formula & symmetry & functional & effective mass of electrons [mₑ] \\
\hline
KMn$_5$S$_8$ & P$\bar{1}$, no. 2 & DFT-r2SCAN & 1.20 \\